DFT results

| Formula | Space group | Functional | Result |
|---|---|---|---|
| orthorhombic PdAsSe(001) | Pca21, #29 | RPBE | adsorption energy of C by RPBE 3.94 eV |
| zircon (ZrSiO4) | - | HSE06 | calculated least direct gap 6.79 eV |